Simulation summary

Within optB86b-vdW, a bilayer of WSiGeN4 (N-Ge-N-W-N-Si-N from the bottom) on WSiGeN4 (N-Si-N-W-N-Ge-N from the bottom) in AbBcBbA CbBaBbC stacking (sites lettered from the bottom, anions in capitals) (remark: not checked against measurements) is found to have an energy above the AbBcBbA BaAcAaB stacking of 31.69 meV per unit cell, a spacing of the atomic planes bounding the van der Waals gap of 2.977 angstrom, an interlayer shear mode (SM) frequency for rigid layers of 9.3 1/cm and a layer-breathing phonon frequency with the layers treated as rigid of 23.7 1/cm.